Computed values

Within r²SCAN+rVV10, the reaction HfCl4 → HfCl3* + Cl* at a full inhibitor layer of 1,3-dimethylimidazol-2-ylidene (bound by IMe → C5H7N2* + ½ H2; 3.8 per nm²) on clean Ru(0001) surface (1.57 nm² surface unit cell) (remark: not checked against measurements) is found to have a reaction energy with the products still adsorbed, referenced to the separated reactants of 0.59 eV. the reaction Mo((CH3)3CN)2* → Mo((CH3)3CN)* + (CH3)3CN* on Mo(111) was studied in RPBE//rev-vdW-DF2 (remark: this method puts whole depositions too far uphill), where its surface reaction energy ΔE, each adsorbate in its own cell equals 0.74 eV.